Relaxed structures from a DFT study of interstitial O near the interface of Al2O3 on As-terminated In0.5Ga0.5As(001)

They can include metastable forms and reference structures, such as a clean host or a free molecule. Learned potentials proposed many of the starting structures, and made any amorphous part.

A periodic cell (Al58As56Ga24H4In24O82, charge -2), relaxed in r2SCAN:
248
Lattice="11.849 0 0 0 11.7451 0 -0.5169 -0.4714 31.2563" pbc="T T T"
As 0.892 0.711 0.229
As 7.962 2.13 0.185
As 4.147 4.718 0.202
As 8.119 7.759 0.259
As 10.626 4.82 0.396
H 5.247 5.746 0.416
As 0.647 6.491 0.496
As 3.439 9.341 0.647
As 9.613 9.713 0.628
In 5.778 8.723 1.548
In 11.787 2.743 1.556
In 5.737 2.924 1.643
Ga 2.629 11.46 1.609
Ga 8.524 0.023 1.702
Ga 2.615 5.705 1.887
Ga 8.996 5.924 1.858
In 11.688 8.598 1.887
As 4.115 1.289 2.984
As 10.078 1.37 3.099
As 7.38 4.396 3.104
As 4.184 7.17 3.169
As 7.267 10.17 3.177
As 1.423 4.091 3.276
As 1.388 10.115 3.31
As 10.133 7.266 3.508
Ga 8.686 2.803 4.568
In 5.66 11.639 4.617
Ga 2.853 2.694 4.655
In 5.708 5.692 4.685
Ga 2.811 8.611 4.667
In 11.575 11.596 4.669
In 11.723 5.613 4.76
Ga 8.646 8.727 4.756
As 1.435 1.258 6.107
As 7.335 1.316 6.059
As 4.177 4.156 6.147
As 10.039 4.182 6.135
As 1.467 7.141 6.147
As 7.292 7.192 6.146
As 4.146 10.111 6.117
As 10.042 10.137 6.193
In 5.775 2.715 7.63
In 11.689 2.731 7.595
Ga 2.8 5.649 7.59
Ga 8.686 5.697 7.577
In 11.673 8.601 7.604
In 5.726 8.661 7.643
Ga 2.778 11.536 7.601
Ga 8.677 11.607 7.6
As 10.073 1.277 9.05
As 4.151 7.11 9.044
As 4.172 1.231 9.071
As 1.429 4.213 9.058
As 7.353 4.225 9.059
As 10.063 7.123 9.054
As 1.431 10.066 9.059
As 7.353 10.121 9.079
Ga 2.814 2.732 10.506
Ga 8.73 2.757 10.518
In 5.725 5.653 10.549
Ga 2.783 8.552 10.516
Ga 8.712 8.611 10.538
In -0.173 11.542 10.519
In 11.628 5.626 10.554
In 5.789 11.563 10.612
As 1.413 1.314 11.935
As 4.209 9.97 11.946
As 7.408 1.334 12.025
As 4.191 4.133 12.027
As 10.097 4.11 12.046
As 1.398 7.088 11.971
As 7.346 7.095 11.982
As 10.102 10.07 11.974
Ga 2.82 11.524 13.246
Ga 2.722 5.559 13.425
Ga 8.868 -0.094 13.472
Ga 8.68 5.583 13.451
In 5.768 8.514 13.535
In -0.166 8.588 13.464
In -0.185 2.615 13.607
In 5.86 2.767 13.612
As 1.459 10.19 14.744
As 4.138 1.182 14.756
As 9.996 7.074 14.826
As 7.447 10.135 14.757
As 4.02 7.022 14.877
As 1.438 4.129 15.034
As 10.056 1.294 15.143
As 7.344 4.327 15.166
Ga 2.884 8.803 16.183
In 5.64 11.383 16.209
In -0.177 5.752 16.334
Ga 8.774 8.696 16.285
Ga 2.788 2.44 16.426
In -0.111 11.474 16.486
In 5.522 5.687 16.58
Ga 8.477 3.073 17.069
As 0.796 7.954 17.404
H 8.514 -0.094 17.543
As 6.595 7.933 17.537
As 7.422 0.945 17.653
As 2.1 0.488 17.757
As 4.537 3.48 17.754
As 10.67 9.42 17.833
As 4.648 9.534 17.773
As 10.226 4.565 18.142
H 1.114 7.614 18.847
O 7.586 3.539 18.879
Al 3.046 3.998 19.471
Al 8.264 4.955 19.633
O 1.45 4.72 19.792
O 9.754 11.409 19.844
O 0.05 2.002 19.918
Al 7.461 1.994 19.909
Al -0.11 3.786 19.881
O 6.879 6.013 19.898
Al 7.029 7.924 19.969
Al 1.605 1.069 20.054
O 6.874 9.737 20.159
O 4.443 0.379 20.362
Al 10.464 1.081 20.435
O 9.184 2.294 20.511
O 8.716 7.835 20.486
Al 8.313 10.743 20.507
O 3.844 5.232 20.582
O 2.757 2.538 20.662
Al 5.672 10.968 20.68
Al 4.489 1.983 20.845
O 6.06 2.784 20.806
O 7.16 0.327 20.861
Al 5.474 5.849 20.923
Al 2.159 5.91 21.065
O 5.469 7.599 21.168
O 1.053 -0.068 21.263
O 8.75 4.79 21.395
O 2.638 7.599 21.437
O 11.228 3.836 21.636
O 0.416 6.43 21.618
Al 9.718 8.392 21.767
O 11.479 8.938 21.897
Al 9.373 3.228 22.036
Al 4.156 8.408 22.046
O 9.042 10.049 22.022
O 4.753 10.129 22.059
O 10.495 0.978 22.29
O 6.293 5.157 22.405
Al 1.054 7.916 22.388
Al 0.609 10.443 22.357
Al 6.221 3.324 22.516
O 2.031 4.837 22.539
O 4.399 2.692 22.576
Al 0.222 5.03 22.64
O 7.841 2.539 22.735
Al 8.039 5.775 22.654
Al 2.732 3.273 22.797
O 9.107 7.171 23.009
O 1.908 9.488 23.029
Al 9.78 11.235 23.043
O 1.283 2.472 23.34
Al 11.445 2.042 23.366
Al 4.807 11.047 23.619
O 10.132 3.141 23.745
O 5.909 0.813 23.798
O 4.058 7.802 23.759
O 11.341 10.833 23.772
O 8.513 -0.041 24.13
Al 7.523 1.442 24.061
O 1.21 7.415 24.108
O 3.553 0.591 24.165
O 8.347 4.917 24.231
O -0.347 5.25 24.319
O 6.098 3.293 24.359
O 6.129 10.037 24.397
Al 4.65 2.036 24.462
O 6.938 6.845 24.642
Al 2.546 8.672 24.565
O 3.186 3.331 24.671
Al 8.67 7.443 24.752
Al 5.227 7.211 24.925
O 8.946 9.119 24.909
O 3.752 10.043 24.87
O -0.039 1.466 25.019
Al 9.945 4.514 24.964
Al 6.654 4.923 25.001
Al 7.755 10.311 25
Al 1.535 2.421 25.247
O 4.944 5.506 25.313
Al 0.799 6.207 25.327
Al -0.165 -0.229 25.362
Al 3.002 -0.243 25.69
O 7.932 1.758 25.797
Al 3.509 4.634 25.859
O 1.316 10.776 25.9
O 2.419 5.95 25.987
O 9.647 6.606 25.955
Al 5.306 9.926 26.019
O 2.441 1.328 26.34
O 4.937 2.067 26.291
O 0.981 3.691 26.291
O 2.216 8.491 26.33
O 5.207 8.185 26.402
O 10.32 0.099 26.478
O 9.858 3.553 26.463
Al 9.561 1.756 26.572
O 7.048 10.324 26.631
Al 6.576 2.526 26.652
O 6.85 4.288 26.668
O 0.285 6.773 26.939
O 4.377 11.165 26.92
Al 10.53 7.536 27.218
O 11.105 9.251 27.239
Al 1.097 9.582 27.324
O 3.448 3.884 27.51
Al 2.127 7.036 27.499
Al 3.509 2.065 27.564
Al 1.106 3.682 28.019
Al 10.602 10.84 27.951
Al 5.169 7.695 28.116
O 6.905 2.121 28.331
Al 9.681 3.774 28.294
Al 6.749 4.945 28.294
O 3.81 6.585 28.296
O 8.438 8.487 28.31
Al 7.686 10.052 28.252
O 9.389 1.985 28.355
O 0.446 11.133 28.364
O 6.571 6.674 28.462
O 1.831 2.15 28.671
O 11.344 4.146 28.707
O 1.668 5.342 28.735
O 1.753 8.504 28.671
O 9.04 11.152 28.699
Al 4.746 11.268 28.678
O 8.445 4.975 28.769
O 10.331 6.796 28.85
O 4.467 1.387 28.93
O 4.689 9.23 28.866
Al 3.608 4.94 28.999
O 6.551 11.226 29.024
Al 7.991 0.875 29.121
Al 8.437 6.904 29.112
O 5.431 4.172 29.176
O 2.962 11.099 29.232
Al -0.087 5.78 29.337
Al 1.516 0.479 29.354
Al 5.711 2.43 29.632
Al 3.023 9.337 29.61
H 9.534 9.423 30.454

A periodic cell (Al58As56Ga24H4In24O82), relaxed in r2SCAN:
248
Lattice="11.849 0 0 0 11.7451 0 -0.5169 -0.4714 31.2563" pbc="T T T"
As 0.932 0.741 0.227
As 7.945 2.076 0.243
As 4.139 4.709 0.205
As 8.119 7.74 0.262
As 10.651 4.839 0.397
H 5.245 5.736 0.396
As 0.675 6.503 0.483
As 3.479 9.364 0.645
As 9.604 9.702 0.639
In 11.805 2.761 1.557
In 5.802 8.719 1.553
Ga 2.656 11.478 1.603
Ga 8.522 0.009 1.738
In 5.725 2.948 1.677
Ga 2.625 5.716 1.894
Ga 9.012 5.942 1.858
In 11.702 8.613 1.872
As 4.114 1.311 3.009
As 10.087 1.39 3.102
As 7.393 4.421 3.108
As 4.189 7.192 3.175
As 7.259 10.176 3.206
As 1.42 4.118 3.291
As 1.401 10.137 3.298
As 10.147 7.292 3.508
Ga 8.696 2.836 4.566
In 5.664 11.67 4.632
Ga 2.855 2.728 4.663
In 5.724 5.725 4.682
Ga 2.816 8.643 4.663
In 11.594 11.626 4.656
In 11.727 5.649 4.767
Ga 8.662 8.758 4.757
As 1.43 1.299 6.116
As 7.331 1.368 6.071
As 4.177 4.207 6.149
As 10.03 4.234 6.149
As 4.135 10.156 6.133
As 1.466 7.188 6.157
As 7.295 7.235 6.152
As 10.048 10.188 6.192
Ga 8.68 -0.08 7.586
In 5.771 2.778 7.629
In 11.684 2.782 7.582
Ga 2.808 5.704 7.583
Ga 8.683 5.761 7.585
In 5.729 8.71 7.633
In 11.677 8.663 7.596
Ga 2.769 11.59 7.608
As 1.424 4.271 9.049
As 4.153 1.306 9.082
As 10.069 1.337 9.053
As 7.332 4.303 9.075
As 4.141 7.179 9.051
As 10.054 7.212 9.068
As 1.416 10.131 9.082
As 7.347 10.19 9.073
In 11.66 -0.132 10.529
Ga 2.785 2.801 10.506
Ga 8.723 2.831 10.485
In 11.648 5.716 10.515
Ga 2.778 8.623 10.512
Ga 8.709 8.719 10.537
In 5.772 -0.119 10.583
In 5.717 5.75 10.56
As 1.392 1.382 11.97
As 7.383 1.42 12.001
As 4.132 4.244 12.024
As 10.085 4.22 11.997
As 1.371 7.19 11.984
As 7.323 7.239 11.989
As 4.19 10.056 11.952
As 10.085 10.174 12.033
Ga 2.797 -0.171 13.266
Ga 2.682 5.676 13.431
Ga 8.705 5.734 13.363
Ga 8.774 -0.002 13.469
In -0.201 2.777 13.549
In 5.797 2.852 13.524
In -0.178 8.67 13.501
In 5.775 8.68 13.559
As 4.159 1.229 14.741
As 1.452 10.253 14.805
As 4.035 7.118 14.875
As 9.982 7.156 14.867
As 7.423 10.307 14.883
As 7.415 4.371 14.991
As 1.343 4.27 15.054
As 10.146 1.335 15.152
Ga 2.676 2.459 16.247
Ga 2.885 8.848 16.237
Ga 8.828 8.833 16.297
In 5.623 -0.181 16.376
In 5.783 5.872 16.397
Ga 8.75 2.927 16.508
In 11.523 5.787 16.489
In -0.034 -0.219 16.624
As 3.998 4.13 17.41
As 0.791 7.968 17.478
As 6.65 8.058 17.529
H 8.343 0.355 17.744
As 2.145 0.646 17.817
As 7.277 1.427 17.793
As 4.664 9.611 17.84
As 10.688 9.474 17.92
As 9.978 4.522 18.255
H 1.127 7.691 18.93
O 4.336 2.988 18.978
Al 2.938 3.933 19.529
O 9.597 -0.251 19.743
O 1.349 4.665 19.813
O 6.836 5.917 19.825
Al -0.201 3.739 19.898
Al 6.888 7.861 19.942
O -0.027 1.954 19.969
Al 8.591 5.715 19.987
Al 1.562 1.088 20.148
Al 7.501 1.753 20.242
O 6.909 9.641 20.206
O 4.558 0.415 20.338
O 8.745 7.491 20.418
Al 10.406 1.027 20.526
Al 4.543 2.097 20.544
O 9.163 2.333 20.545
Al 8.329 10.664 20.535
O 3.787 5.179 20.584
O 6.207 2.841 20.732
Al 5.636 10.888 20.695
O 2.625 2.493 20.796
Al 5.445 5.752 20.906
O 7.162 0.179 21
Al 2.108 5.851 21.082
O 5.428 7.528 21.102
O 1.098 -0.145 21.272
O 2.611 7.533 21.434
O 11.124 3.87 21.616
O 8.723 4.96 21.606
O 0.366 6.395 21.643
Al 9.836 8.238 21.681
O -0.321 8.892 21.872
O 9.122 9.865 21.896
Al 9.333 3.329 22.043
Al 4.12 8.337 22.03
O 4.718 10.056 22.033
O 10.493 0.726 22.306
O 4.436 2.704 22.444
O 6.237 5.147 22.426
Al 1.063 7.853 22.43
Al 0.636 10.399 22.393
Al 6.179 3.329 22.465
O 1.976 4.75 22.527
Al 2.694 3.142 22.645
O 7.812 2.557 22.684
Al 0.184 4.977 22.656
Al 7.914 5.901 22.932
O 9.28 7.158 23.003
O 1.92 9.402 23.061
Al 9.728 10.842 23.244
O 1.222 2.411 23.321
Al 11.399 1.836 23.371
Al 4.782 10.994 23.595
O 10.101 3.001 23.702
O 4.095 7.728 23.732
O 5.883 0.749 23.759
O 11.405 10.729 23.848
O 8.463 0.016 24.029
Al 7.467 1.478 24.032
O 3.52 0.525 24.117
O 1.228 7.296 24.127
O 7.087 7.069 24.242
O 6.114 3.15 24.323
O 11.435 5.173 24.338
Al 4.624 1.96 24.411
O 8.31 4.862 24.396
O 6.125 10.009 24.379
O 9.051 9.433 24.544
O 3.221 3.283 24.608
Al 8.804 7.711 24.64
Al 2.576 8.569 24.586
Al 5.389 7.185 24.792
Al 9.952 4.299 24.918
O 3.759 9.977 24.862
Al 7.706 10.442 24.973
O -0.043 1.408 25.054
Al 6.674 4.626 25.109
Al 1.538 2.403 25.198
O 5.114 5.48 25.269
Al 0.83 6.048 25.346
Al -0.132 -0.284 25.424
Al 3.014 -0.286 25.678
O 7.901 1.66 25.822
Al 3.601 4.602 25.791
O 2.498 5.906 25.953
O 9.573 6.959 25.973
Al 5.309 9.849 25.999
O 1.356 10.738 25.953
O 0.994 3.713 26.227
O 2.447 1.307 26.291
O 4.936 1.967 26.258
O 5.323 8.09 26.324
O 2.245 8.439 26.346
O 10.308 0.022 26.498
O 9.859 3.455 26.463
Al 9.533 1.661 26.608
O 7.101 10.253 26.609
Al 6.55 2.326 26.762
O 6.819 4.09 26.757
O 0.309 6.687 26.931
O 4.411 11.116 26.887
Al 10.6 7.538 27.247
O 11.152 9.236 27.277
O 3.516 3.852 27.448
Al 1.144 9.552 27.36
Al 3.508 2.033 27.529
Al 2.164 6.978 27.487
Al 1.113 3.657 27.971
Al 10.62 10.808 28.004
Al 5.216 7.617 28.057
Al 9.698 3.703 28.311
O 3.846 6.527 28.267
Al 7.682 10.018 28.272
O 9.385 1.926 28.383
O 6.899 2.021 28.43
Al 6.762 4.84 28.35
O 6.598 6.576 28.429
O 8.397 8.465 28.388
O 0.46 11.122 28.389
O 1.85 2.132 28.618
O 11.362 4.105 28.678
O 1.699 5.285 28.705
O 1.775 8.437 28.681
O 9.046 11.108 28.736
Al 4.749 11.22 28.65
O 8.468 4.906 28.77
O 10.341 6.756 28.84
O 4.71 9.158 28.79
O 4.451 1.338 28.905
Al 3.626 4.884 28.971
O 6.543 11.176 29.025
Al 8.443 6.854 29.095
Al 8.003 0.808 29.209
O 5.427 4.095 29.22
O 2.973 11.035 29.188
Al 1.552 0.461 29.347
Al -0.071 5.738 29.327
Al 3.065 9.273 29.591
Al 5.67 2.352 29.7
H 9.505 9.432 30.464

A periodic cell (Al58As56Ga24H4In24O82), relaxed in r2SCAN:
248
Lattice="11.849 0 0 0 11.7451 0 -0.5169 -0.4714 31.2563" pbc="T T T"
As 0.946 0.766 0.248
As 7.928 2.096 0.186
As 4.176 4.755 0.215
As 8.122 7.76 0.265
As 10.691 4.919 0.427
H 5.279 5.793 0.358
As 0.723 6.575 0.499
As 9.609 9.73 0.627
As 3.501 9.408 0.652
In -0.009 2.818 1.553
In 5.829 8.767 1.555
Ga 2.693 11.532 1.609
Ga 8.537 0.06 1.716
In 5.765 3.005 1.658
Ga 2.668 5.78 1.903
Ga 9.036 6.008 1.884
In 11.725 8.684 1.874
As 4.15 1.383 3.016
As 10.104 1.453 3.091
As 7.423 4.475 3.118
As 4.222 7.259 3.194
As 7.284 10.239 3.209
As 1.454 4.182 3.298
As 1.431 10.201 3.309
As 10.179 7.367 3.524
In 5.701 0.001 4.636
Ga 8.73 2.903 4.573
In 11.625 -0.039 4.654
Ga 2.892 2.803 4.674
In 5.764 5.794 4.693
Ga 2.849 8.716 4.679
In 11.766 5.723 4.774
Ga 8.695 8.841 4.768
As 1.459 1.38 6.129
As 7.363 1.445 6.09
As 4.17 10.24 6.147
As 4.207 4.293 6.17
As 10.063 4.313 6.159
As 1.496 7.267 6.177
As 7.33 7.316 6.168
As 10.082 10.276 6.207
Ga 2.806 -0.064 7.621
Ga 8.719 0.01 7.608
In 5.81 2.87 7.644
In 11.719 2.871 7.597
Ga 2.843 5.795 7.609
Ga 8.724 5.848 7.598
In 5.768 8.8 7.647
In 11.713 8.755 7.612
As 4.184 1.41 9.103
As 10.104 1.437 9.084
As 1.448 4.367 9.076
As 7.371 4.397 9.097
As 4.176 7.283 9.079
As 10.092 7.305 9.09
As 1.452 10.229 9.104
As 7.386 10.279 9.098
Ga 2.815 2.908 10.531
Ga 8.765 2.941 10.518
In -0.17 5.817 10.55
Ga 2.817 8.734 10.543
In -0.143 -0.027 10.553
In 5.815 -0.009 10.593
In 5.761 5.856 10.577
Ga 8.753 8.813 10.564
As 1.425 1.496 12.008
As 7.42 1.529 12.027
As 4.163 4.364 12.046
As 1.411 7.294 12.018
As 7.362 7.338 12.026
As 4.225 10.191 11.978
As 10.114 4.333 12.054
As 10.138 10.272 12.059
Ga 2.844 -0.033 13.312
Ga 8.719 5.834 13.432
Ga 8.828 0.109 13.477
In 5.806 2.949 13.533
Ga 2.734 5.802 13.472
In -0.135 8.768 13.542
In -0.149 2.901 13.599
In 5.817 8.814 13.562
As 4.158 1.391 14.811
As 1.518 10.352 14.837
As 4.072 7.281 14.903
As 10.016 7.267 14.924
As 7.477 10.426 14.886
As 1.371 4.429 15.117
As 7.396 4.45 15.05
As 10.178 1.453 15.175
Ga 2.707 2.722 16.328
Ga 2.948 8.98 16.318
Ga 8.919 9.007 16.33
In 5.714 -0.018 16.375
In 5.889 6.146 16.352
In 0.029 -0.094 16.608
Ga 8.745 2.998 16.554
In 11.534 5.905 16.575
As 0.858 8.085 17.526
As 6.788 8.24 17.569
H 8.457 0.421 17.819
As 2.233 0.764 17.816
As 7.358 1.465 17.864
As 4.48 3.41 17.896
As 4.799 9.777 17.879
As 10.778 9.618 17.965
O 4.918 5.281 18.094
As 9.969 4.544 18.254
H 1.186 7.831 18.984
Al 2.767 3.729 19.483
O 1.225 4.537 19.741
Al 5.109 5.827 19.788
O 6.888 5.887 19.846
O 9.532 11.409 19.777
Al -0.311 3.623 19.89
O -0.066 1.847 19.961
Al 8.615 5.674 20.031
Al 6.922 7.796 19.967
Al 1.533 0.991 20.138
O 6.895 9.531 20.338
O 4.433 0.331 20.407
Al 7.429 1.758 20.366
O 3.612 5.076 20.4
O 8.775 7.445 20.436
Al 10.355 0.943 20.534
O 9.146 2.285 20.532
Al 8.263 10.618 20.603
Al 5.535 10.757 20.608
O 6.023 2.825 20.725
O 5.196 7.428 20.674
Al 4.448 1.95 20.835
O 2.642 2.413 20.795
O 7.041 0.123 20.934
Al 2.009 5.756 20.998
O 1.096 -0.232 21.268
O 2.526 7.43 21.373
O 11.09 3.769 21.628
O 8.713 4.901 21.632
O 0.287 6.311 21.604
Al 9.826 8.191 21.707
Al 4.089 8.166 21.902
O -0.338 8.828 21.851
O 9.104 9.81 21.927
O 4.661 9.905 21.974
Al 9.301 3.26 22.054
O 10.476 0.65 22.302
Al 1.025 7.764 22.402
Al 0.614 10.32 22.393
O 7.724 2.432 22.546
O 4.385 2.651 22.545
Al 6.137 3.354 22.484
O 1.932 4.701 22.476
Al 0.14 4.91 22.647
Al 2.658 3.147 22.776
O 6.365 5.033 22.92
Al 7.969 5.841 23.009
O 9.297 7.123 23.041
O 1.881 9.305 23.047
O 1.178 2.374 23.333
Al 9.703 10.768 23.28
Al 11.365 1.764 23.367
Al 4.73 10.86 23.544
O 4.099 7.636 23.642
O 5.822 0.622 23.707
O 10.034 2.89 23.703
O 11.39 10.658 23.847
O 8.398 -0.046 23.976
Al 7.39 1.413 23.994
O 3.467 0.43 24.091
O 1.207 7.189 24.091
O 11.429 5.069 24.338
O 7.114 7.058 24.318
O 6.087 9.908 24.346
Al 4.594 1.834 24.422
O 6.153 2.946 24.357
O 8.394 4.814 24.45
Al 2.565 8.468 24.544
O 3.171 3.23 24.628
O 9.044 9.411 24.567
Al 8.805 7.683 24.684
Al 5.377 7.11 24.75
O 3.722 9.885 24.834
Al 9.962 4.189 24.937
Al 6.626 4.602 24.891
Al 7.653 10.386 24.946
O -0.069 1.327 25.043
Al 1.483 2.329 25.231
O 5.053 5.418 25.255
Al 0.791 5.987 25.348
Al -0.155 -0.36 25.426
Al 2.983 -0.37 25.661
O 7.888 1.568 25.792
Al 3.583 4.552 25.806
O 2.45 5.828 25.956
O 9.583 6.94 26.003
Al 5.273 9.766 25.971
O 1.33 10.675 25.964
O 2.421 1.231 26.283
O 4.894 1.89 26.25
O 0.935 3.629 26.255
O 5.258 8.013 26.292
O 2.202 8.363 26.31
O 10.287 -0.052 26.493
O 9.868 3.349 26.473
Al 9.494 1.574 26.607
Al 6.53 2.332 26.65
O 6.787 4.089 26.626
O 7.057 10.172 26.585
O 0.291 6.625 26.941
O 4.378 11.038 26.858
Al 10.597 7.485 27.28
O 11.144 9.181 27.296
O 3.478 3.787 27.447
Al 1.129 9.488 27.354
Al 3.479 1.971 27.519
Al 2.136 6.919 27.475
Al 1.081 3.595 27.994
Al 5.189 7.555 28.025
Al 10.598 10.75 28.009
Al 6.741 4.795 28.236
O 3.817 6.468 28.249
Al 7.654 9.962 28.249
O 6.877 1.994 28.332
Al 9.672 3.632 28.295
O 9.358 1.854 28.385
O 6.582 6.531 28.404
O 8.382 8.418 28.395
O 0.432 11.07 28.407
O 1.832 2.068 28.617
Al 4.731 11.178 28.618
O 11.327 4.035 28.708
O 8.438 4.841 28.727
O 1.67 5.211 28.731
O 1.78 8.387 28.668
O 9.011 11.058 28.713
O 4.702 9.098 28.771
O 4.435 1.288 28.891
O 10.32 6.696 28.864
Al 3.61 4.83 28.96
O 6.521 11.142 28.991
Al 7.959 0.769 29.15
Al 8.412 6.795 29.076
O 5.415 4.059 29.157
O 2.958 10.986 29.163
Al 1.535 0.406 29.343
Al -0.108 5.664 29.368
Al 5.675 2.322 29.619
Al 3.065 9.229 29.578
H 9.51 9.44 30.451

A periodic cell (Al58As56Ga24H4In24O82, charge +1, net moment 1 μB), relaxed in r2SCAN:
248
Lattice="11.849 0 0 0 11.7451 0 -0.5169 -0.4714 31.2563" pbc="T T T"
As 7.941 2.081 0.166
As 4.159 4.739 0.198
As 0.912 0.75 0.273
H 5.238 5.804 0.327
As 0.694 6.578 0.289
As 8.178 7.81 0.263
As 10.678 4.916 0.364
As 9.655 9.784 0.603
As 3.977 9.954 0.686
In -0.017 2.86 1.539
In 5.789 3.042 1.632
Ga 8.57 0.091 1.711
In 6.016 8.722 1.686
Ga 2.642 -0.017 1.767
Ga 2.58 5.791 1.777
In 11.768 8.643 1.774
Ga 9.1 6.01 1.874
As 4.195 1.477 3.071
As 10.116 1.496 3.077
As 7.444 4.516 3.079
As 4.142 7.314 3.071
As 1.452 4.235 3.271
As 1.431 10.182 3.265
As 7.37 10.3 3.265
As 10.221 7.414 3.489
In 11.649 -0.002 4.616
Ga 8.75 2.948 4.566
In 5.773 5.878 4.601
In 5.731 0.038 4.665
Ga 2.915 2.906 4.68
Ga 2.868 8.766 4.67
In -0.068 5.77 4.766
Ga 8.771 8.881 4.789
As 1.486 1.433 6.075
As 7.404 1.492 6.084
As 10.088 4.348 6.143
As 4.254 4.391 6.136
As 7.349 7.353 6.118
As 4.193 10.268 6.135
As 1.53 7.306 6.157
As 10.144 10.323 6.209
Ga 2.837 0.009 7.582
Ga 8.766 0.052 7.609
In -0.103 2.895 7.582
In 5.862 2.95 7.62
Ga 2.878 5.851 7.605
Ga 8.733 5.876 7.572
In -0.079 8.802 7.614
In 5.803 8.825 7.631
As 4.222 1.483 9.049
As 1.487 4.393 9.044
As 10.115 7.337 9.034
As 10.151 1.468 9.092
As 7.436 4.422 9.112
As 4.221 7.314 9.072
As 1.494 10.319 9.065
As 7.413 10.318 9.065
In 5.855 0.067 10.544
Ga 2.866 2.955 10.52
In -0.17 5.823 10.493
Ga 2.868 8.833 10.475
Ga 8.789 8.844 10.518
In -0.088 0.022 10.581
Ga 8.829 2.955 10.566
In 5.786 5.851 10.579
As 1.387 7.41 11.85
As 4.276 10.267 11.924
As 1.529 1.521 12.029
As 7.429 7.336 11.961
As 10.15 10.311 12.023
As 7.431 1.558 12.051
As 10.235 4.32 12.1
As 4.197 4.371 12.073
Ga 2.771 6.02 13.268
Ga 2.898 -0.043 13.364
Ga 8.747 5.807 13.392
In 5.933 8.896 13.439
Ga 8.881 0.147 13.489
In -0.151 8.774 13.485
In 5.793 2.904 13.636
In 0.047 2.913 13.703
As 4.094 7.477 14.67
As 1.453 10.368 14.783
As 10.01 7.256 14.862
As 7.594 10.36 14.872
As 4.253 1.251 14.968
As 7.42 4.454 15.032
As 1.432 4.839 15.036
As 10.245 1.502 15.201
In 5.579 5.972 16.145
Ga 2.906 9.018 16.229
Ga 8.835 8.826 16.346
In 5.826 -0.242 16.375
In -0.047 -0.185 16.631
Ga 8.773 3.023 16.574
As 3.263 4.389 16.578
In 11.469 5.989 16.597
Ga 3.209 1.986 17.151
As 6.608 7.994 17.507
As 0.846 8.101 17.516
H 8.443 0.462 17.816
As 7.316 1.472 17.817
As 4.698 9.639 17.845
As 10.686 9.522 17.947
As 2.127 0.092 18.09
As 10.077 4.512 18.29
O 3.919 2.746 18.944
Al 3.067 4.26 18.97
H 1.199 7.858 18.969
O 9.56 11.405 19.721
O 1.471 4.509 19.76
O 6.885 5.851 19.785
O -0.039 1.83 19.875
Al -0.095 3.624 19.921
Al 6.888 7.785 19.928
Al 8.638 5.665 19.976
O 6.88 9.559 20.199
O 4.561 0.335 20.304
Al 1.481 0.873 20.291
Al 7.378 1.737 20.3
O 3.864 5.225 20.27
Al 10.338 1 20.412
O 8.736 7.44 20.425
Al 4.303 1.999 20.544
O 9.091 2.291 20.471
Al 8.28 10.595 20.502
O 6.018 2.807 20.683
Al 5.595 10.798 20.681
Al 5.483 5.67 20.829
O 7.126 0.108 20.986
O 2.504 2.064 21.14
Al 2.187 5.69 21.053
O 5.444 7.438 21.118
O 0.808 -0.305 21.36
O 2.591 7.404 21.428
O 11.173 3.642 21.644
O 8.76 4.851 21.567
O 0.453 6.077 21.74
Al 9.716 8.165 21.768
O 11.452 8.615 21.881
O 9.084 9.837 21.904
Al 9.322 3.208 22.026
Al 4.088 8.225 22.026
O 4.655 9.962 22.013
O 10.378 0.788 22.236
Al 6.109 3.234 22.449
O 6.223 5.049 22.375
Al 1.02 7.615 22.447
Al 0.495 10.141 22.4
O 4.428 2.603 22.536
O 2.285 4.682 22.498
O 7.738 2.415 22.585
Al 2.693 2.994 22.692
Al 0.418 4.615 22.785
Al 7.893 5.711 22.879
O 9.033 7.094 23.035
O 1.841 9.25 23.044
Al 9.695 11.041 23.03
Al 11.388 1.868 23.258
O 1.005 2.851 23.391
Al 4.715 10.903 23.577
O 10.028 2.885 23.748
O 4.004 7.637 23.745
O 5.846 0.644 23.792
O 11.206 10.536 23.773
O 8.403 -0.125 24.022
Al 7.431 1.388 24.015
O 3.458 0.446 24.123
O 1.107 7.257 24.213
O 6.124 3.099 24.34
O 8.31 4.719 24.326
O 6.037 9.87 24.339
Al 4.601 1.873 24.41
O -0.398 5.058 24.388
O 6.935 6.685 24.493
Al 2.479 8.498 24.598
O 0.206 1.11 24.707
O 3.128 3.108 24.662
Al 8.656 7.449 24.76
O 8.876 9.133 24.816
Al 9.929 4.243 24.929
Al 5.213 7.044 24.857
O 3.678 9.887 24.857
Al 7.634 10.27 24.928
Al 6.611 4.703 25.05
Al 1.496 2.275 25.247
O 4.913 5.344 25.277
Al -0.171 11.288 25.294
Al 0.637 6.079 25.448
Al 2.943 11.356 25.68
O 7.884 1.6 25.784
Al 3.446 4.476 25.801
O 1.286 10.569 25.917
O 2.293 5.744 26.013
O 9.615 6.683 25.98
Al 5.237 9.762 25.973
O 4.903 1.868 26.25
O 0.86 3.437 26.345
O 10.403 0.095 26.441
O 2.389 1.158 26.361
O 5.222 8.008 26.351
O 2.188 8.298 26.387
O 9.802 3.406 26.482
Al 9.472 1.637 26.612
O 6.979 10.208 26.574
Al 6.519 2.337 26.654
O 6.779 4.108 26.704
O 4.327 10.986 26.908
O 0.19 6.612 27.172
Al 10.294 7.6 27.328
O 11.091 9.205 27.251
O 3.471 3.727 27.449
Al 1.088 9.434 27.374
Al 3.493 1.915 27.529
Al 2.142 6.854 27.531
Al 10.637 10.823 27.928
Al 1.057 3.508 28.057
Al 5.156 7.541 28.074
O 8.489 8.348 28.154
Al 7.691 9.926 28.158
O 6.874 1.942 28.321
Al 9.653 3.655 28.321
Al 6.716 4.795 28.316
O 3.819 6.421 28.266
O 9.359 1.863 28.396
O 0.461 11.025 28.417
O 6.566 6.545 28.468
O 9.027 11.045 28.606
O 1.85 2.03 28.706
O 11.309 4.08 28.689
O 1.705 5.16 28.698
O 1.752 8.348 28.746
Al 4.742 11.124 28.652
O 8.402 4.838 28.79
O 4.45 1.231 28.905
O 10.21 6.723 28.894
O 4.668 9.053 28.85
Al 3.591 4.765 28.951
Al -0.086 5.799 29.012
O 6.553 11.052 29.006
Al 7.962 0.728 29.128
Al 8.378 6.787 29.103
O 5.401 4.011 29.182
O 2.96 10.954 29.236
Al 1.543 0.372 29.38
Al 5.686 2.272 29.618
Al 3.032 9.203 29.609
H 9.504 9.515 30.413
